Simulation summary

Q: What does r2SCAN give for the H–Re complex (H_i–Re_Mo) in 2H-MoS2?
A: The metastable transition level above valence band (+2/+1) is 0.10 eV and the metastable transition level above valence band (+1/0) is 0.10 eV.

Q: What does r2SCAN give for the (01-12) surface of CaSnO3 [R-3] (ending in O over O and Ca)?
A: The filled surface states above valence top is 0.42 eV, the empty surface states below conduction bottom is 0.18 eV and the tensile surface stress averaged over directions is 0.8 N/m.

Task: estimate the r2SCAN+rVV10 with HSE06 band edges result for Se on Hg's site in HgCd2Se3 [Cc] (in the growth that favours it most) (remark: further charges may be stable).
Answer: formation energy with Fermi level in mid gap 1.49 eV

Q: What does HSE06 give for the Si–Sc complex (Si_Zr–Sc_Zr) in monoclinic ZrO2 (remark: some electrons of Sc_Zr–Si_Zr(-2) may be the host's own)?
A: The net spin moment (charge -2) is 1 μB.

Task: estimate the r2SCAN result for the (010) surface of V2C [Pbcn] (ending in V2C over V2C).
Answer: outer atoms move out from slab middle (C) 0.01 Å and outer atoms move out from slab middle (V) -0.21 Å

Task: estimate the HSE06 result for Ga on Sb's site next to Ga on Sb's site in zinc-blende GaSb [F-43m] (remark: shallow levels aren't counted).
Answer: highest stable charge -2 e and lowest stable charge -3 e

Q: What does r2SCAN give for the Sb_Zr + Zr_Sb antisite pair in half-Heusler ZrRuSb (charge: 0)?
A: The energy to exchange two nearby atoms is 1.00 eV.

Q: What does r2SCAN+rVV10 with HSE06 band edges give for an As-site vacancy (V_As) in Sr3As4 [Fdd2] (16b site (0.09, 0.33, 0.48)) (remark: further charges may be stable)?
A: The transition level above valence band (+1/0) is 1.12 eV and the transition level below conduction band (+1/0) is 0.02 eV.